Calculated properties

Calculations on La2AgSb4 (space group P-4m2) with r2SCAN+rVV10 yield a Fermi-level DOS including spin-orbit effects of 0.46 per eV per atom.

Calculations on C₉H₁₆O₅ (space group #4) with r2SCAN+rVV10 yield an electron mass parallel to the b-axis of 1.2 m_e, an effective electron mass at 4° to the a direction of 2.1 m_e and an electron effective mass at 4° from the normal to the ab plane of 8.5 m_e.

With r2SCAN+rVV10, we obtain for Ba₃In₈Bi₃ (space group #71) an absorption cross section per particle volume (C_abs/V) for a small sphere immersed in water, 400 to 700 nm of 15 μm²/μm³ and an absorption cross section per particle volume (C_abs/V) for a small sphere immersed in water, 700 to 1350 nm of 3.9 μm²/μm³.

Calculations on C₁₂H₆N₄ (space group #2) with r2SCAN+rVV10 yield a ⟨q_Bader⟩(C) of 0.37 e, a ⟨q_Bader⟩(H) of 0.12 e and a ⟨q_Bader⟩(N) of -1.28 e.